DFT results

With HSE06-D3(BJ)//r2SCAN+rVV10, we obtain for the etch step (*CH2)2(*O)SiF + HCl(g) → (*CH2)2SiClF + *OH (HCl breaking the Si-O back bond; CH2 in place of two of the site's O neighbours) on (101)-oriented α-cristobalite SiO2 with 4.9 single surface silanol groups per square nanometer (1.63 nm² slab model) a calculated gap of the thin slab with its surface states (before the step) of 7.10 eV, a highest occupied level of the slab (before the step, relative to vacuum) of -8.38 eV, a lowest unoccupied level of the slab (before the step, relative to vacuum) of -1.28 eV and a calculated gap of the thin slab with its surface states (with the products adsorbed) of 7.39 eV. With HSE06-D3(BJ)//r2SCAN+rVV10, we obtain for the reaction N-H* + ZrCl4 → N-ZrCl3* + HCl (first ligand exchange) on Si(100)-(2×1):NH2,H (1 NH2 + 1 H per dimer, all NH2 on one side of the row) (lateral cell size 1.18 nm²) (remark: its k-points omit Γ, so the gap may be too wide) a calculated gap of the thin slab with its surface states (before the step) of 1.96 eV, a highest occupied level of the slab (before the step, relative to vacuum) of -4.84 eV, a lowest unoccupied level of the slab (before the step, relative to vacuum) of -2.87 eV, a calculated gap of the thin slab with its surface states (after the step, with any gaseous product gone) of 1.97 eV, a highest occupied level of the slab (after the step, with any gaseous product gone, relative to vacuum) of -5.98 eV and a lowest unoccupied level of the slab (after the step, with any gaseous product gone, relative to vacuum) of -4.02 eV. Calculations on the etch step (*N)2(*NH)SiBr + HF(g) → (*N)2SiBrF···*NH2 (HF adding across the Si-N back bond (to *NH)) on β-Si3N4(0001) (NH2: 6.0 nm⁻², NH: 6.0 nm⁻²) (1.50 nm² slab model) with HSE06-D3(BJ)//r2SCAN+rVV10 yield a calculated gap of the thin slab with its surface states (before the step) of 4.42 eV, a highest occupied level of the slab (before the step, relative to vacuum) of -5.16 eV, a lowest unoccupied level of the slab (before the step, relative to vacuum) of -0.74 eV and a calculated gap of the thin slab with its surface states (at the transition state) of 4.46 eV. Calculations on the etch step (*Ge)(*GeH)(*Si)Si(OH) + H2O(g) + H2O(g) → (*GeH)(*Si)Si(OH)2 + *GeH + H2O(g) (H2O breaking the Si-Ge back bond, with a second H2O as the proton's relay) on slab of Si0.5Ge0.5(100) with OH and H bonded to the Si and Ge atoms of each dimer, respectively, on alternating sides of the row (central Si, starting bonds to O/Si/Ge/Ge = 1.66/2.36/2.39/2.47 Å, dissociation of the 2.39 Å bond, 1.22 nm² per cell) with HSE06-D3(BJ)//r2SCAN+rVV10 (remark: its k-points omit Γ, so the gap may be too wide; one random arrangement of the alloy) yield a calculated gap of the thin slab with its surface states (before the step) of 1.89 eV, a highest occupied level of the slab (before the step, relative to vacuum) of -5.00 eV, a lowest unoccupied level of the slab (before the step, relative to vacuum) of -3.11 eV, a calculated gap of the thin slab with its surface states (at the transition state) of 1.76 eV, a calculated gap of the thin slab with its surface states (after the step, with any gaseous product gone) of 2.01 eV and a highest occupied level of the slab (after the step, with any gaseous product gone, relative to vacuum) of -5.01 eV.